{"formula": "MgS", "sg": "F-43m", "xc": "PBEsol", "calculated minimum direct band gap [eV]": 3.327}
{"formula": "rhombohedral In₇P₄As₃", "sg": "#160", "case": "R3m ordering, 29% unlike pairs", "xc": "GFN1-xTB (tight binding)", "remark": "without LO-TO splitting", "highest-frequency Γ mode without LO–TO splitting [cm⁻¹]": 349}